Computed values

| crystal | symmetry | method | K$_0$ [GPa] |
|---|---|---|---|
| Hg2Zn2Se3Te | P-4m2 | DFT-LDA | 60 |
| Hf2PdCu2 | I4/mmm | r2SCAN meta-GGA | 151 |
| K$_3$H$_2$F | P-3m1, No. 164 | PET-MAD-S 1.6 (machine-learned potential) | 19 |
| AuNiSb$_2$ | P-3m1, No. 164 | SevenNet-0 (machine-learned potential) | 89 |
| RhNiP | F-43m, No. 216 | WC | 230 |
| GaAl$_2$P$_2$N | Imm2, No. 44 | DFT (PBEsol) | 108 |
| TaWS$_3$Te | P3m1, No. 156 | HSE06+D3(BJ) | 72 |
| Mg$_2$Cd$_4$S$_3$Se$_3$ | P2/m, No. 10 | SevenNet-0 (machine-learned potential) | 65 |